Computed values

Crystal & Space group & Theory & Volume [Å³ per atom] \\
\hline
Ga$_3$NiSr & I4mm & LDA & 18.1 \\